DFT results

According to optPBE-vdW, the neutral Sn self-interstitial in Ge1 Si1 Sn2 in Pm (24-atom cell) has a density of states within about 0.4 eV of the Fermi level of 0.195 states/eV per atom.
According to mBEEF, a neutral Ta interstitial in Ba3TaSn2O9 in P4/mmm (30-atom cell, from the pure elements) (remark: doubtful: it includes the strain energy of another functional's geometry) has a formation energy of 5.2 eV.